Computed values

Task: estimate the DFT-r2SCAN result for BaCdAs2O7 (space group P-1).
Answer: m_h* (5° from a) 1.0 m₀, m_h at 5° to the (001) plane normal 12 m₀ and effective hole mass along a direction 7 degrees from the crystallographic b axis 23 m₀

Task: estimate the DFT-r2SCAN result for Y2O(CN2)2 (space group C2/c).
Answer: ratio of bulk to shear moduli (K/G) 2.11, speed of longitudinal sound waves 6.78 km/s, transverse speed of sound 3.65 km/s, average acoustic velocity 4.08 km/s, Debye characteristic temperature 533 K and minimum lattice thermal conductivity κ_min 1.5 W/m·K

Task: estimate the DFT-r2SCAN result for Dy2Fe17C3 (space group R-3m).
Answer: Dy 5d PDOS at E_F (states/eV/Dy atom) 0.49, Fe 3d PDOS at E_F (states/eV/Fe atom) 0.41 and C 2p PDOS at E_F (states/eV/C atom) 0.60

Q: What does DFT-r2SCAN give for Sc5PtGa4 (space group P4/mmm)?
A: The shear elastic modulus is 41.7 GPa, the elastic modulus is 109 GPa, the Poisson's ratio (μ) is 0.31, the density is 6.29 g cm⁻³, the bulk modulus −V(∂P/∂V) is 93.6 GPa and the universal anisotropic index is 2.3.

Q: What does DFT-r2SCAN give for Nb2CrSi6 (space group C222)?
A: The enthalpy of formation is -0.4 eV/atom.

Q: What does DFT-r2SCAN give for Ag4InGa2 (space group Cmmm)?
A: The CIELAB lightness is 88, the color coordinate a* is -1, the CIELAB b* is 0.00 and the chroma C* is 1.

Q: What does DFT-r2SCAN give for Ti5Sn3As (space group P63/mcm)?
A: The ρλ product along the least favorable axis is 35.4 ×10⁻¹⁶ Ω m².

Task: estimate the DFT-r2SCAN result for ullmannite-type PdSbS.
Answer: elastic constant C11 156 GPa, elastic constant C12 64.1 GPa and elastic constant C44 31.3 GPa

Task: estimate the DFT-r2SCAN result for MgRhPtGa (space group F-43m).
Answer: intensity reflection coefficient at 450 nm 38 %, intensity reflection coefficient at 550 nm 48 %, intensity reflection coefficient at 633 nm 53 % and intensity reflection coefficient at 650 nm 53 %

Task: estimate the DFT-r2SCAN result for La4Pt3Si (space group Pmm2).
Answer: Si 3p PDOS per atom integrated over occupied states 2.9 and centroid of the occupied Si 3p PDOS (E_F = 0) -2.00 eV

Q: What does DFT-r2SCAN give for RhAsS (space group Pca21)?
A: The elastic constant C44 is 83.3 GPa, the elastic constant C55 is 81.7 GPa and the elastic constant C66 is 83.9 GPa.

Q: What does r²SCAN+U give for Sr2MnNbO6 (space group I4/m)?
A: The minimum manganese–oxygen bond distance d_min is 1.92 angstrom, the minimum niobium–oxygen bond distance d_min is 1.97 angstrom and the minimum strontium–oxygen bond distance d_min is 2.65 angstrom.